Calculated properties

Ca1 S2 Y1 in R3̄m, no. 166 was studied in r2SCAN, where its formation energy from the elements equals -2.3 eV/atom.
Within r2SCAN+rVV10, O12 Y4 Zr3 in P1̄, no. 2 is found to have a density ρ of 5.46 g/cm³, a formation energy ΔEcp relative to the most competing phases of -11 meV per atom and an atomization energy per atom of 7.56 eV/atom.
Within PBEsol, Si: silicon with 1 B added and 3 Si removed, in charge state −1, structure 671326 is found to have an E − E_initial of -2.25 eV.
Within r2SCAN, Br1 Cu1 In2 Se3 in Cm, no. 8 is found to have a formation energy from the elements of -0.6 eV/atom.